According to r2SCAN meta-GGA, substitutional Zr (Zr_Cu) in the off-centre configuration in copper dialuminide (CuAl2) in I4/mcm, no. 140 (remark: not checked against measurements; a host atom left its site as it relaxed; may depend on the cell's size) has an E_f − E_f,min for Zr sites, Cu-rich limit bounded by zero native defect formation energy of 3.03 eV, an E_f − E_f,min for Zr sites, Al-rich limit bounded by zero native defect formation energy of 1.70 eV and a formation energy relative to the most stable Zr site, at the midpoint of the chemical potential range of 2.36 eV.
At the GGA-PBEsol level, substitutional Zr on the Al site (Zr_Al) in ruthenium monoaluminide (RuAl) in Pm-3m, no. 221 (remark: not checked against measurements) shows an E_f − E_f,min for Zr sites, Ru-rich limit bounded by zero native defect formation energy of 0.00 eV, an E_f − E_f,min for Zr sites, Al-rich limit bounded by zero native defect formation energy of 0.00 eV and a formation energy relative to the most stable Zr site, at the midpoint of the chemical potential range of 0.00 eV.